Simulation summary

We ran GGA-PBEsol on a neutral S vacancy in MgSc4C2S [P-6m2] (32-atom cell, from the pure elements) and found that its formation energy is 4.25 eV.